| Compound | Theory | Remark | Rate per path of descending the step by exchange (25 °C) [s⁻¹] | Rate per path of descending the step by exchange (100 °C) [s⁻¹] | Rate per path of descending the step by exchange (250 °C) [s⁻¹] | Rate per path of descending the step by exchange (400 °C) [s⁻¹] |
|---|---|---|---|---|---|---|
| homoepitaxial Pt adatom at a close-packed step on Pt(100) | transition-state theory on RPBE with r2SCAN+rVV10's prefactor | the same calculation in r2SCAN+rVV10 missed its lab check on barriers; the prefactor is assumed, and may be tenfold off | 0.00059 | 0.79 | 2900 | 270000 |
| Pt/Hf(0001) (single adatom, B step, triangular microfacet) | transition-state theory on RPBE with PBEsol's prefactor | the same calculation in r2SCAN+rVV10 missed its lab check on barriers; the prefactor is assumed, and may be tenfold off | 0.0080 | 6.3 | 12000 | 840000 |
| isolated Mg adatom at the A-type step (square microfacet) of Ni(111) | transition-state theory on r2SCAN+rVV10 with RPBE's prefactor | this method missed its lab check on barriers; the prefactor is assumed, and may be tenfold off | 0.00059 | 0.78 | 2800 | 270000 |
| Mg/Rh(111) (single adatom, B step, triangular microfacet) | transition-state theory on RPBE with PBEsol's prefactor | the same calculation in r2SCAN+rVV10 missed its lab check on barriers; the prefactor is assumed, and may be tenfold off | 29 | 4600 | 1.5e+06 | 3.7e+07 |
| isolated Mn adatom at the A-type step (square microfacet) of Cu(111) | transition-state theory on PBEsol with r2SCAN+rVV10's prefactor | the same calculation in r2SCAN+rVV10 missed its lab check on barriers; the prefactor is assumed, and may be tenfold off | 810000 | 1.5e+07 | 4.1e+08 | 2.6e+09 |
| single In adatom at a densely packed step edge of Au(100) | transition-state theory on PBEsol with r2SCAN+rVV10's prefactor | the same calculation in r2SCAN+rVV10 missed its lab check on barriers; the prefactor is assumed, and may be tenfold off | 4700 | 280000 | 2.8e+07 | 3.7e+08 |
| Pd/Ru(0001) (single adatom, B step, triangular microfacet) | transition-state theory on r2SCAN+rVV10 with PBEsol's prefactor | this method missed its lab check on barriers; the program warned about an electronic state; the slab's magnetism may be an artefact; the prefactor is assumed, and may be tenfold off | 1.1e-05 | 0.033 | 300 | 46000 |
| isolated Cu adatom at the A-type step (square microfacet) of Re(0001) | transition-state theory on PBEsol with r2SCAN+rVV10's prefactor | the same calculation in r2SCAN+rVV10 missed its lab check on barriers; the prefactor is assumed, and may be tenfold off | 0.0087 | 6.9 | 14000 | 940000 |
| a single Pt adatom at a B step (with a triangular microfacet) of Ti(0001) | transition-state theory on RPBE with PBEsol's prefactor | the same calculation in r2SCAN+rVV10 missed its lab check on barriers; the prefactor is assumed, and may be tenfold off | 32000 | 1.2e+06 | 7.3e+07 | 7.2e+08 |
| one adsorbed Pd atom at a B-type step (triangular, {111}-like step face) on Pd(111) | transition-state theory on r2SCAN+rVV10 with PBEsol's prefactor | this method missed its lab check on barriers; the slab's magnetism may be an artefact; the prefactor is assumed, and may be tenfold off | 2.3e+08 | 1.4e+09 | 1.1e+10 | 3.5e+10 |
| single Sb adatom at a densely packed step edge of Nb(110) | transition-state theory on r2SCAN+rVV10 with PBEsol's prefactor | this method missed its lab check on barriers; the program warned about an electronic state; the slab's magnetism may be an artefact; the prefactor is assumed, and may be tenfold off | 440 | 37000 | 5.9e+06 | 9.8e+07 |
| isolated Rh adatom at the A-type step (square microfacet) of Os(0001) | transition-state theory on r2SCAN+rVV10 | this method missed its lab check on barriers; the prefactor is assumed, and may be tenfold off | 3.7e-09 | 6.2e-05 | 4.0 | 1900 |